Calculated properties

Q: What does HSE12 give for a Bi2 Hg1 Sn2(001) slab (P-1) (23.0 Å film) (remark: doubtful)?
A: The D(E) averaged from about 0.2 eV below to about 0.2 eV above EF is 0.412 states/eV per atom.